DFT results

amorphous mixed oxide of indium, gallium and zinc in the atomic proportions 1:4:1, Ga atom (bonded to 4 O at 1.83 to 1.95 Å) (the highest in coupling of 3 such), non-defective cell, melt-quench realization 7 | LAK on r2SCAN geometries (remark: such values missed their lab check; a learned potential made the glass) | ⁷¹Ga C_Q: 22.0 MHz
amorphous mixed oxide of indium, gallium and zinc in the atomic proportions 5:1:6, Ga atom (bonded to 4 O; 1.68 Å from the defect) at an O vacancy (charge 0; the missing O was bonded to 2 In and 1 Ga; nearest metals In at 1.6 Å, Ga at 1.7 Å, In at 2.4 Å, Zn at 3.3 Å and In at 3.6 Å) | LAK on r2SCAN geometries (remark: such values missed their lab check; a learned potential made the glass; it may ionize in a larger cell) | ⁷¹Ga C_Q: 11.4 MHz
amorphous GaZnO_x (Ga/Zn = 1/1), Ga atom (with a share of the trapped electrons; neighbours O at 1.87, 1.93 and 1.95 Å; nearest metal Ga at 2.49 Å; 1.63 Å from the defect) at an O vacancy (charge 0; the missing O was bonded to 2 Ga and 2 Zn; nearest metals Ga at 1.2 Å, Ga at 1.6 Å, Zn at 2.4 Å, Zn at 2.4 Å and Zn at 3.4 Å) | LAK on r2SCAN geometries (remark: such values missed their lab check; a learned potential made the glass) | ⁷¹Ga C_Q: -19.3 MHz | electric-field-gradient (EFG) asymmetry η: 0.42
amorphous In-Ga-Zn oxide (In:Ga:Zn = 1:3:2), Ga atom (bonded to 4 O; 3.63 Å from the defect) at an O vacancy holding two H (charge 0; as two H on metals; the missing O was bonded to 1 Ga and 3 Zn; nearest metals Zn at 1.7 Å, Zn at 2.0 Å, Ga at 2.3 Å, Zn at 2.9 Å and Ga at 3.2 Å) | r2SCAN meta-GGA (remark: such values missed their lab check; a learned potential made the glass; the sign means little, as η is near 1) | ⁷¹Ga C_Q: -20.4 MHz | electric-field-gradient (EFG) asymmetry η: 0.99
amorphous Ga-Zn oxide (Ga:Zn = 2:1), Ga atom (bonded to 4 O; 3.81 Å from the defect) at an O vacancy holding one H (charge +1; as H on metal; the missing O was bonded to 2 Ga and 1 Zn; nearest metals Ga at 1.7 Å, Zn at 1.8 Å, Ga at 3.0 Å, Zn at 3.3 Å and Ga at 3.5 Å) | r2SCAN meta-GGA (remark: such values missed their lab check; a learned potential made the glass) | ⁷¹Ga C_Q: -17.2 MHz | electric-field-gradient (EFG) asymmetry η: 0.24
amorphous InGaO_x (In/Ga = 1/5), Ga atom (bonded to 4 O at 1.82 to 1.92 Å), non-defective cell, melt-quench realization 4 | LAK on r2SCAN geometries (remark: such values missed their lab check; a learned potential made the glass) | ⁷¹Ga C_Q: 24.6 MHz
amorphous GaZnO_x (Ga/Zn = 5/1), Ga atom (bonded to 4 O; 3.91 Å from the defect) at interstitial H (charge -1; as H on metal; nearest metals Ga at 1.6 Å, Ga at 2.3 Å, Ga at 2.6 Å, Ga at 3.0 Å and Ga at 3.2 Å) | LAK on r2SCAN geometries (remark: such values missed their lab check; a learned potential made the glass; usually not the lowest form at this charge) | ⁷¹Ga C_Q: -20.4 MHz
amorphous InGaO_x (In/Ga = 1/2), Ga atom (bonded to 4 O; to 6 O without the defect; 2.24 Å from the defect) at an O vacancy (charge +2; the missing O was bonded to 2 In and 1 Ga; nearest metals In at 2.1 Å, Ga at 2.2 Å, In at 2.5 Å, In at 2.9 Å and In at 3.1 Å) | LAK on r2SCAN geometries (remark: such values missed their lab check; a learned potential made the glass; includes a lasting rearrangement of the glass) | ⁷¹Ga C_Q: 17.5 MHz
a-InGaZnO4 at a low density of 4.75 g/cm³, Ga atom (bonded to 4 O; 3.22 Å from the defect) at an O vacancy holding two H (charge 0; as two H on metals; the missing O was bonded to 2 In, 1 Ga and 1 Zn; nearest metals In at 2.0 Å, Ga at 2.3 Å, Zn at 2.6 Å, In at 2.6 Å and Zn at 3.5 Å) | LAK on r2SCAN geometries (remark: such values missed their lab check; a learned potential made the glass; includes a lasting rearrangement of the glass) | ⁷¹Ga C_Q: 19.8 MHz
a-Ga2O3, Ga atom (bonded to 4 O; 2.40 Å from the defect) at an O vacancy holding two H (charge 0; as two H on metals; the missing O was bonded to 3 Ga; nearest metals Ga at 1.7 Å, Ga at 2.1 Å, Ga at 2.9 Å, Ga at 3.2 Å and Ga at 3.5 Å) | HSE06 on r2SCAN geometries (remark: such values missed their lab check; a learned potential made the glass) | ⁷¹Ga C_Q: -18.3 MHz
amorphous InGaO_x (In/Ga = 2/1), Ga atom (bonded to 5 O at 1.90 to 2.10 Å), non-defective cell, melt-quench realization 4 | r2SCAN with semicore states (remark: such values missed their lab check; a learned potential made the glass) | ⁷¹Ga C_Q: 28.0 MHz
amorphous mixed oxide of indium, gallium and zinc in the atomic proportions 2:1:1, Ga atom (bonded to 4 O at 1.81 to 1.95 Å) (the lower in coupling of 2 such), non-defective cell, melt-quench realization 8 | LAK on r2SCAN geometries (remark: such values missed their lab check; a learned potential made the glass) | ⁷¹Ga C_Q: 15.4 MHz